a single Ni adatom at a B step (with a triangular microfacet) of Au(111) / transition-state theory on PBEsol with r2SCAN+rVV10's prefactor (remark: the same calculation in r2SCAN+rVV10 missed its lab check on barriers; the adatom is metastable, as it's lower once it enters or rearranges the surface; the prefactor is assumed, and may be tenfold off) / k$_{ex}$,down per path (T = 25 °C) 2.9e+08 s⁻¹ / k$_{ex}$,down per path (T = 100 °C) 1.6e+09 s⁻¹ / k$_{ex}$,down per path (T = 250 °C) 1.2e+10 s⁻¹ / k$_{ex}$,down per path (T = 400 °C) 3.5e+10 s⁻¹
single tungsten adatom at an A-type step, with its square microfacet, on Ag(111) / transition-state theory on r2SCAN+rVV10 (remark: this method missed its lab check on barriers; the adatom is metastable, as it's lower once it enters or rearranges the surface; the prefactor is assumed, and may be tenfold off; only a scale, as the barrier is under 3 kT) / k$_{ex}$,down per path (T = 100 °C) 6.6e+10 s⁻¹ / k$_{ex}$,down per path (T = 250 °C) 1.5e+11 s⁻¹ / k$_{ex}$,down per path (T = 400 °C) 2.3e+11 s⁻¹